Computed values

crystal & symmetry & method & remark & result \\
\hline
Fe4 Nb4 Si7 & I4/mmm & DFT-r2SCAN & - & elastic stiffness constant C11 371 GPa; elastic stiffness constant C12 110 GPa; elastic stiffness constant C13 92.8 GPa; elastic stiffness constant C33 406 GPa; elastic stiffness constant C44 115 GPa; elastic stiffness constant C66 130 GPa \\
AuBr & P42/ncm & r2SCAN+rVV10 & - & elastic stiffness constant C11 31.8 GPa; elastic stiffness constant C12 22.0 GPa; elastic stiffness constant C13 15.4 GPa; elastic stiffness constant C33 23.8 GPa; elastic stiffness constant C44 9.7 GPa; elastic stiffness constant C66 14.0 GPa \\
CaLa2MoO6 & P21/c & r2SCAN+U & - & elastic stiffness constant C46 9.0 GPa \\
SrC4O4·3H2O & P-1 & r2SCAN+rVV10 & - & elastic stiffness constant C11 53.0 GPa; elastic stiffness constant C12 30.2 GPa; elastic stiffness constant C13 28.8 GPa; elastic stiffness constant C22 101 GPa; elastic stiffness constant C23 40.1 GPa; elastic stiffness constant C33 86.2 GPa \\
B9 Cs1 H14 & P-1 & DFT-r2SCAN & - & elastic stiffness constant C11 12.7 GPa; elastic stiffness constant C12 6.1 GPa; elastic stiffness constant C13 3.5 GPa; elastic stiffness constant C22 16.4 GPa; elastic stiffness constant C23 10.1 GPa; elastic stiffness constant C33 16.9 GPa \\
Ga2 O6 Te1 Zn1 & C2/c & DFT-r2SCAN & - & elastic stiffness constant C11 187 GPa; elastic stiffness constant C12 96.6 GPa; elastic stiffness constant C13 85.3 GPa; elastic stiffness constant C22 143 GPa; elastic stiffness constant C23 61.6 GPa; elastic stiffness constant C33 205 GPa \\
Ag2 Pd6 Sn1 & C2/m & DFT-r2SCAN & elastically unstable & elastic stiffness constant C44 21.2 GPa; elastic stiffness constant C55 34.5 GPa; elastic stiffness constant C66 43.0 GPa; elastic stiffness constant C15 -22.7 GPa; elastic stiffness constant C25 41.7 GPa; elastic stiffness constant C35 -9.4 GPa \\
B10 Co1 Y2 & Pbam & DFT-r2SCAN & - & elastic stiffness constant C44 80.6 GPa; elastic stiffness constant C55 79.8 GPa; elastic stiffness constant C66 221 GPa \\
Cr1 Se4 Tl3 & I-43m & r2SCAN+rVV10 & - & elastic stiffness constant C11 50.0 GPa; elastic stiffness constant C12 19.2 GPa; elastic stiffness constant C44 6.2 GPa \\
O8 Sr1 Ti4 & P-1 & r2SCAN+U & - & elastic stiffness constant C11 268 GPa; elastic stiffness constant C12 46.2 GPa; elastic stiffness constant C13 28.3 GPa; elastic stiffness constant C22 222 GPa; elastic stiffness constant C23 34.8 GPa; elastic stiffness constant C33 111 GPa \\
O5 P1 V1 & C2/m & r2SCAN+rVV10 & elastically unstable & elastic stiffness constant C46 -25.9 GPa \\
La4 S8 Y3 & C2/m & r2SCAN+rVV10 & - & elastic stiffness constant C46 0.7 GPa \\